Calculated properties

PBEsol ΔSCF on r2SCAN+rVV10 geometries run on amorphous HfO2 with 6.7 OH per nm², O atom (bonded to H and C, and to Hf of the surface) of intact adsorbed tBuOH, coverage 0.84 per nm² (remark: its lab check passed, but had no case like this; one small patch, and a learned potential made the glass) finished: O 1s core-level binding energy (CLBE, from the surface's pre-adsorption vacuum level, aligned to one measured peak) = 537.92 eV, O 1s core-level shift with respect to the substrate line = 3.41 eV